DFT results

| compound | space group | method | result |
|---|---|---|---|
| ordered AuGa1.5Al0.5 (221) | Pn-3m | DFT (r2SCAN) | surface energy 0.92 J/m2 |
| CaFe2ScN3 | P21/m | DFT (r2SCAN) | calculated band gap 0.29 eV |
| Bi2PdHfSe6 | P21/m | r²SCAN+rVV10 | net moment 0.00 μB/atom |
| NiPd2O5 | P-3 | r²SCAN+U | energy of formation -0.71 eV/atom |
| YIrB | P21/c | DFT (r2SCAN) | volume 16.7 Å³/atom |
| ordered Ge0.5Si0.5Se2 | C2/m | r²SCAN+rVV10 | calculated band gap 1.87 eV |
| double perovskite Cs2NaEuF6 (111) | - | r²SCAN+rVV10 | surface energy 0.50 J/m2 |
| Fe3GeH | Pm-3m | DFT (r2SCAN) | energy of formation 0.00 eV/atom |
| Fe4Pt3Ga (100) | I4/mmm | DFT (r2SCAN) | work function 4.39 eV |
| Y2Mn3P4 | C2/m | r²SCAN+rVV10 | volume 20.1 Å³/atom |
| L21 Co2HfAl (331) | - | DFT (r2SCAN) | surface energy 2.62 J/m2 |
| Fe3Co3C | Pbcm | DFT (r2SCAN) | net moment 1.73 μB/atom |